Simulation summary

RPBE run on Ru₅Y₂B₄ (010) (#69) finished: N adsorption energy (RPBE) = -1.48 eV
RPBE run on YRuSi2 (P21/m), (100) surface finished: N adsorption energy (RPBE) = -1.02 eV, O adsorption energy (RPBE) = -1.98 eV, nitrogen adsorption energy minus oxygen adsorption energy calculated with the RPBE functional = 0.96 eV
RPBE run on YOs2B2 (Fddd), (111) surface finished: N adsorption energy (RPBE) = -1.03 eV
RPBE run on InNiLa (112̄1) (#189) finished: N adsorption energy (RPBE) = -0.89 eV
RPBE run on ThCu2Si2 (I4/mmm), (103) surface finished: N adsorption energy (RPBE) = -1.02 eV
RPBE run on Ir₃Ru₅B₄ (0001) (#187) finished: N adsorption energy (RPBE) = -0.24 eV, O adsorption energy (RPBE) = 0.58 eV, nitrogen adsorption energy minus oxygen adsorption energy calculated with the RPBE functional = -0.82 eV
RPBE run on Ru₂PrP₂ (001) (#139) finished: N adsorption energy (RPBE) = -0.39 eV
RPBE run on V₃GeN (130) (#63) finished: N adsorption energy (RPBE) = -0.89 eV
RPBE run on Ga₂NiLa (010) (#63) finished: N adsorption energy (RPBE) = -0.90 eV
RPBE run on Sr2Ir5B4 (Fmmm), (010) surface finished: N adsorption energy (RPBE) = -0.83 eV
RPBE run on B2 ZnLa (110) finished: N adsorption energy (RPBE) = -1.29 eV
RPBE run on W₇B₂ (010) (#65) finished: N adsorption energy (RPBE) = -1.12 eV, O adsorption energy (RPBE) = -0.51 eV, nitrogen adsorption energy minus oxygen adsorption energy calculated with the RPBE functional = -0.61 eV